- In2AlNAs2 in I-4m2: r2SCAN+D3(BJ) formation energy -0.23 eV/atom
- Ca2Y4AlGaO2 in I4/mmm: optB88-vdW (remark: doubtful: it includes the strain energy of another functional's geometry) formation energy -1.55 eV/atom
- RhAu3Cu4 in C2/m: r2SCAN+SOC (remark: doubtful: it includes the strain energy of another functional's geometry) formation energy -0.04 eV/atom
- BaSr3Sn2O8 in Cm: PBEsol formation energy -2.50 eV/atom